{"formula": "MgSbSe2I", "sg": "C2/m, No. 12", "xc": "HSE06", "E_form [eV per atom]": -0.81}
{"formula": "CaSn2O5", "sg": "C2/c, No. 15", "xc": "GGA-PBEsol", "average volume per atom [Å3/atom]": 14.0}
{"formula": "YRuIr", "sg": "Imma", "xc": "r²SCAN", "average volume per atom [Å3/atom]": 17.8}
{"formula": "wolframite-type MgWO4", "sg": "P2/c, No. 13", "case": "+1% biaxial strain in (001), no Poisson relaxation", "xc": "M06-SX", "calculated energy gap [eV]": 5.55, "lab value": "unstrained MgWO4 (wolframite, P2/c): band gap = 4.06 eV (direct, optical absorption)"}
{"formula": "ilmenite-type CuVO3", "sg": "R-3", "xc": "SCAN", "E_form [eV per atom]": -1.96}
{"formula": "Cs2LiCrH6", "sg": "P-3m1, No. 164", "case": "ferromagnetic configuration", "xc": "revTPSS", "largest atomic spin magnetic moment [μB]": 2.928}
{"formula": "C5FeS5", "sg": "C2/c, No. 15", "xc": "rVV10", "average electron effective mass [m_e]": 2.83}
{"formula": "Ge4SeTe3", "sg": "Pm, No. 6", "case": "under an applied pressure of 2 GPa", "xc": "HSE06", "longest center-to-vertex distance in the Ge coordination polyhedron [Å]": 3.313, "volume change [%]": -5.088}
{"formula": "FeCo2B", "sg": "Pnma, No. 62", "xc": "r²SCAN", "DOS within ~0.4 eV of EF [states/eV per atom]": 0.650, "spin polarisation near the Fermi level [%]": -56.94, "largest atomic spin magnetic moment [μB]": 2.856}
{"formula": "WNb3Se8", "sg": "P-6m2, No. 187", "xc": "GFN1-xTB (tight binding)", "average volume per atom [Å3/atom]": 18.0}
{"formula": "ZnPd2Ag", "sg": "Fm-3m, No. 225", "case": "keeping the MgPd2Ag lattice", "xc": "HSE06", "calculated energy gap [eV]": 0.00}
{"formula": "Zn3In2Se6", "sg": "R3, No. 146", "case": "uniaxial [11-20] strain of +2.25%", "xc": "HSE06", "lattice parameter a [Å]": 7.038, "unit cell dimension c [Å]": 19.96, "calculated density [g/cm³]": 5.158, "mean NN distance [Å]": 2.488, "shortest Se–neighbor distance in the first coordination shell [Å]": 2.411, "longest center-to-vertex distance in the Se coordination polyhedron [Å]": 2.640}